Computed values

crystal, symmetry, system, method, remark, result
Cd4BeS4Se, R3m, -, SG4, -, formation energy -0.54 eV per atom
CsLiPtF6, P312, -, SevenNet-0 (machine-learned potential), -, elastic constant C44 12.06 GPa; Poisson's ratio (Hill average) 0.318; longitudinal speed of sound in a polycrystal 2.953 km/s; transverse speed of sound in a polycrystal 1.526 km/s; elastic Debye temperature 192.6 K
Hf2SnS2Se4, P3m1, [11-20] axis strained uniaxially by +2%, r²SCAN+D3(BJ), -, lowest optical phonon at the zone centre (negative if imaginary) 16.99 cm⁻¹
MgZnGe2P4, I-4, cell parameters taken from MgCdGe2P4, r2SCAN meta-GGA, -, mean distance to the nearest neighbour 2.402 Å; mean distance from the Zn site to its 4 nearest neighbours 2.458 Å
Cu2CdSiSTeSe2, Cm, -, TPSS, doubtful: it includes the strain energy of another functional's geometry, energy of mixing from Cu2CdSiSTe3 and Cu2CdSiSSe3 in the Cm structure 4.730 meV/atom
CaHfNi2, P4/mmm, -, AM05, -, formation energy -0.26 eV per atom
InGaSeTe, P1, -, HSE06+D3, -, volume 30.5 Å³ per atom
Ta2Nb2As5P3, P1, -, r2SCAN meta-GGA, -, volume 17.4 Å³ per atom